{"compound": "Cs4MnW4Tc3O18F6", "space_group": "P1", "method": "r2SCAN+U", "remark": "the magnetic order is undecided", "largest atomic moment [μB]": 4.21, "magnetisation [T]": 0.21, "size of the spin polarisation at Fermi level [%]": 99}
{"compound": "BaNi", "space_group": "P63/mmc", "method": "r2SCAN", "remark": "the magnetic order is undecided", "largest atomic moment [μB]": 0.34, "magnetisation [T]": 0.00, "size of the spin polarisation at Fermi level [%]": 0.00, "lead of parallel spins over the best other order [meV per magnetic atom]": -0.8}
{"compound": "BiCo2GaO5", "space_group": "P21/c", "method": "HSE06+D3", "largest atomic moment [μB]": 2.52, "magnetisation [T]": 0.00, "lead of parallel spins over the best other order [meV per magnetic atom]": -13}
{"compound": "NbVMn6", "space_group": "Pm", "method": "r2SCAN", "remark": "the magnetic order is undecided", "largest atomic moment [μB]": 3.59, "magnetisation [T]": 0.30, "size of the spin polarisation at Fermi level [%]": 10}
{"compound": "NaSrNbVO6", "space_group": "P21", "method": "r2SCAN", "largest atomic moment [μB]": 0.71, "magnetisation [T]": 0.10, "lead of parallel spins over the best other order [meV per magnetic atom]": 1}
{"compound": "LiSrLa5Mo2Tc3O18", "space_group": "P1", "method": "HSE06", "largest atomic moment [μB]": 1.64, "magnetisation [T]": 0.09, "lead of parallel spins over the best other order [meV per magnetic atom]": -193}
{"compound": "PtVSbS6", "space_group": "P-1", "method": "r2SCAN+rVV10", "largest atomic moment [μB]": 1.57, "magnetisation [T]": 0.00, "lead of parallel spins over the best other order [meV per magnetic atom]": -27}
{"compound": "O3-type NaCrS2", "space_group": "R-3m", "method": "r2SCAN", "remark": "the magnetic order is undecided", "largest atomic moment [μB]": 2.82, "magnetisation [T]": 0.49, "lead of parallel spins over the best other order [meV per magnetic atom]": 0.0, "measured": "ordered moment 2.48 μB (for Cr, powder neutron diffraction)"}
{"compound": "Sr3V2MoGe3", "space_group": "P21/m", "method": "r2SCAN", "largest atomic moment [μB]": 1.29, "magnetisation [T]": 0.00, "size of the spin polarisation at Fermi level [%]": 0.00}
{"compound": "LaMnAsTe", "space_group": "I-4m2", "method": "r2SCAN+rVV10", "largest atomic moment [μB]": 4.02, "magnetisation [T]": 0.00, "lead of parallel spins over the best other order [meV per magnetic atom]": -391}
{"compound": "ReBr2Cl2", "space_group": "Cmmm", "method": "r2SCAN+rVV10", "largest atomic moment [μB]": 0.89, "magnetisation [T]": 0.00}
{"compound": "Ca2YP", "space_group": "P4/nmm", "method": "r2SCAN", "remark": "the magnetic order is undecided", "largest atomic moment [μB]": 0.04, "magnetisation [T]": 0.01, "size of the spin polarisation at Fermi level [%]": 6}
{"compound": "Cr2GeO5", "space_group": "P-1", "method": "r2SCAN+U+rVV10", "largest atomic moment [μB]": 2.40, "magnetisation [T]": 0.00, "lead of parallel spins over the best other order [meV per magnetic atom]": -21}
{"compound": "SrSnTc2O6", "space_group": "R3", "method": "HSE06", "largest atomic moment [μB]": 1.60, "magnetisation [T]": 0.00, "lead of parallel spins over the best other order [meV per magnetic atom]": -258}
{"compound": "CrSi3", "space_group": "Pmma", "method": "r2SCAN", "remark": "the magnetic order is undecided", "largest atomic moment [μB]": 1.36, "magnetisation [T]": 0.00, "size of the spin polarisation at Fermi level [%]": 0.00, "lead of parallel spins over the best other order [meV per magnetic atom]": -2}
{"compound": "La3Mn2Os3O14", "space_group": "C2", "method": "r2SCAN+U", "largest atomic moment [μB]": 4.07, "magnetisation [T]": 0.00, "lead of parallel spins over the best other order [meV per magnetic atom]": -174}
{"compound": "CrCoIrPdPtZn3", "space_group": "P4mm", "method": "r2SCAN", "largest atomic moment [μB]": 2.89, "magnetisation [T]": 0.00, "size of the spin polarisation at Fermi level [%]": 0.00, "lead of parallel spins over the best other order [meV per magnetic atom]": -60.2}
{"compound": "BaV3Rh5", "space_group": "P-1", "method": "r2SCAN", "largest atomic moment [μB]": 1.18, "magnetisation [T]": 0.01, "size of the spin polarisation at Fermi level [%]": 4}
{"compound": "Cd7CoCr22S40", "space_group": "Cm", "method": "r2SCAN", "largest atomic moment [μB]": 3.31, "lead of parallel spins over the best other order [meV per magnetic atom]": -8}
{"compound": "Cr2Cu5Ga3", "space_group": "P21/m", "method": "r2SCAN", "largest atomic moment [μB]": 3.33, "magnetisation [T]": 0.00, "size of the spin polarisation at Fermi level [%]": 1, "lead of parallel spins over the best other order [meV per magnetic atom]": -247}
{"compound": "MoO2F", "space_group": "P4/mbm", "method": "r2SCAN+rVV10", "largest atomic moment [μB]": 0.27, "magnetisation [T]": 0.00, "size of the spin polarisation at Fermi level [%]": 0.00, "lead of parallel spins over the best other order [meV per magnetic atom]": -9}
{"compound": "Cr2GeTe3", "space_group": "P21/m", "method": "r2SCAN+rVV10", "remark": "the magnetic order is undecided", "largest atomic moment [μB]": 3.53, "magnetisation [T]": 0.50, "size of the spin polarisation at Fermi level [%]": 78, "lead of parallel spins over the best other order [meV per magnetic atom]": 0.0}
{"compound": "MnFeO2(OH)", "space_group": "Pna21", "method": "r2SCAN+U+rVV10", "largest atomic moment [μB]": 4.11, "magnetisation [T]": 0.00, "lead of parallel spins over the best other order [meV per magnetic atom]": -173}
{"compound": "Y2CoTi2N5", "space_group": "C2/m", "method": "r2SCAN", "largest atomic moment [μB]": 1.81, "magnetisation [T]": 0.01, "size of the spin polarisation at Fermi level [%]": 7, "lead of parallel spins over the best other order [meV per magnetic atom]": -8}